Formula & Case & Method & Remark & Result \\
\hline
AlCp adsorbed on Al-terminated RuAl(100) & - & detailed balance with unit sticking on r²SCAN+rVV10//rev-vdW-DF2 & the same calculation in rev-vdW-DF2 missed its lab check on binding energies & log10 of the thermal desorption rate constant k_des in s⁻¹ at 200 °C 5.8; log10 of the thermal desorption rate constant k_des in s⁻¹ at 300 °C 7.4; log10 of the thermal desorption rate constant k_des in s⁻¹ at 400 °C 8.5 \\
β-Ga2O3 (-312) twin boundary & - & DFT-PBEsol & not checked against measurements; a lower structure may exist & separation energy 1.54 J m-2 \\
monoclinic HfO2(-111) hydroxylated to 2.3 bridged and 2.3 terminal OH groups/nm² & O atom (bonded to H and C, and to Hf of the surface; donating an H bond to O) of intact adsorbed BuOH, coverage = 0.76/nm2 & PBEsol ΔSCF on r²SCAN+rVV10 geometries & not checked against measurements & core-level O 1s binding-energy shift (relative to O bonded to H and C in gaseous BuOH) -0.77 eV \\
amorphous InGaZnO4 cooled from the melt at 3 K/ps & O atom (bonded to 2 Ga and 1 Zn; 3.74 Å from the defect) at an O vacancy holding two H (charge 0; as two H on metals; the missing O was bonded to 1 In, 1 Ga and 1 Zn; nearest metals Zn at 2.1 Å, In at 2.1 Å, Zn at 2.7 Å, Ga at 3.0 Å and Ga at 3.1 Å) & LAK on r²SCAN geometries & such values missed their lab check; a learned potential made the glass & ¹⁷O quadrupolar coupling constant C_Q 4.11 MHz \\
bare palladium (111) facet & etch step CHF3(g) → CHF2 (on 1 Pd) + F (on 3 Pd) (CHF3 breaking its C-F bond), 1.05 nm² surface cell & transition-state theory on r²SCAN+rVV10 & not checked against measurements; r2SCAN+rVV10's magnetism here may be an artefact & log10 r (r in s⁻¹ per free site) from the gas phase at 1 Torr, 25 °C -22.9; log10 r (r in s⁻¹ per free site) from the gas phase at 1 Torr, 250 °C -11.8; log10 r (r in s⁻¹ per free site) from the gas phase at 1 Torr, 600 °C -5.7; log10 of the first-order rate constant in s⁻¹ for reaction of the adsorbed reactant at 25 °C -17.6; log10 of the first-order rate constant in s⁻¹ for reaction of the adsorbed reactant at 250 °C -4.7; log10 of the first-order rate constant in s⁻¹ for reaction of the adsorbed reactant at 600 °C 2.3 \\
skutterudite NiSb3 & r²SCAN geometry & r²SCAN + Boltzmann transport with a constant mean free path & this method missed its lab check & apparent carrier concentration from the magnitude of the mean Hall coefficient at 295 K 0.836 ×10²² cm⁻³; Hall mobility μH at 295 K per nanometer of mean free path 4.33 cm²/Vs \\
interstitial O in amorphous In2O3 & - & HSE06 (relaxed in HSE06) & a learned potential made the glass; not checked against measurements, and a related check on crystals missed & site-to-site standard deviation of the 0/-2 thermodynamic transition level 0.28 eV; site-to-site standard deviation of the 0/-1 thermodynamic transition level 0.38 eV; site-to-site standard deviation of the -1/-2 thermodynamic transition level 0.22 eV; σ[ε(0/-2) − EV] over sites 0.32 eV; σ[ε(0/-1) − EV] over sites 0.41 eV; σ[ε(-1/-2) − EV] over sites 0.26 eV \\
first transition state in the aqueous cleavage of the Si-O bond of SiF2-O in the ring SiF2O(SiH2O)2 (a cluster model of strained SiO2) by HF & 3 further explicit waters, etchant at 1 mol/L, associative path; at this point: Si-F forms and 2 H transfers & B3LYP-D4/C-PCM & - & Si–O distance to the leaving group 1.634 angstrom; imaginary-mode frequency νi (magnitude) 198 cm-1; forming Si–F bond distance 2.266 angstrom; forming bond–leaving group bond angle 81 deg \\
CoAl(001)/KNbO3(001)/CoAl(001) capacitor (P4mm film, Co-terminated electrodes) under short-circuit boundary conditions & 17 cation layers, NbO2-terminated, CsCl-type CoAl strained to match the film, abrupt interfaces, single domain & RPBE on r²SCAN+rVV10 geometries & not checked against measurements; sensitive to the k-mesh; carriers spilled into the film in r2SCAN+rVV10, so barriers and fields reflect a pinned band edge, not the interface & Ez in the film (+z along the out-of-plane polarization) -2.3 MV/cm \\
amorphous Ga-Zn-O with Ga:Zn = 5:1 & O atom (bonded to 2 Ga and 1 Zn at 1.83 to 2.07 Å), sample 2, generated by quenching, no defect introduced & LAK on r²SCAN geometries & such values missed their lab check; a learned potential made the glass & ¹⁷O quadrupolar coupling constant C_Q 4.75 MHz \\
reaction CH3Br(a) → CH3(a) + Br(a) on Al-terminated γ-TiAl(110) & - & optB88-vdW//rev-vdW-DF2 & not checked against measurements & reaction energy for separately adsorbed reactants and products -1.30 eV \\
amorphous Si3N4 with NH2 and NH surface densities of 4.3 and 4.3 nm⁻², respectively & C atom (bonded to 2 H, C and Ga; one of 3 alike) of intact adsorbed GaEt3, coverage = 0.86/nm2 & PBEsol ΔSCF on r²SCAN+rVV10 geometries & not checked against measurements; one small patch, and a learned potential made the glass; the surface is metastable, as it has a lower form & core-level C 1s binding-energy shift (relative to C bonded to 2 H, C and Ga in gaseous GaEt3) -2.18 eV \\